We ran r²SCAN on GdY3O6 in C2 and found that its electron effective mass is 0.63 m₀.
We ran r²SCAN on Cu3O2(AsO4) in No. 36 and found that its electron effective mass is 2.90 m₀.
We ran r²SCAN on Ag4SeS in No. 99 and found that its electron effective mass is 0.22 m₀.
We ran r2SCAN+rVV10 on C26H20N6O12 in No. 2 and found that its electron effective mass is 15.00 m₀.
We ran r²SCAN on Gd2(CN2)NBr in Cmmm and found that its electron effective mass is 0.91 m₀.
We ran r²SCAN on ScAlO3 (scandium aluminate) in No. 148 and found that its electron effective mass is 3.20 m₀.
When LiCaPuO5 in No. 15 is calculated with r²SCAN, the electron effective mass is 6.10 m₀.
We ran r2SCAN+U on NiGa2MoO6 in No. 15 and found that its electron effective mass is 14.00 m₀.
When YPaV2O8 in No. 119 is calculated with r²SCAN, the electron effective mass is 3.90 m₀.
We ran r2SCAN+rVV10 on K3GaS3 in No. 12 and found that its electron effective mass is 0.37 m₀.
We ran HSE on Nb2WSe4S2 in P3m1 and found that its electron effective mass is 1.70 m₀.
We ran r2SCAN+rVV10 on In3I2Cl in I4/mmm and found that its electron effective mass is 0.43 m₀.